Cs$_3$Bi (P2$_1$3, #198) by PBE → heat of formation -0.33 eV/atom
wurtzite AlN by r2SCANh → heat of formation -1.66 eV/atom [expt.: formation enthalpy = -318 kJ/mol, or -1.648 eV/atom (298.15 K)]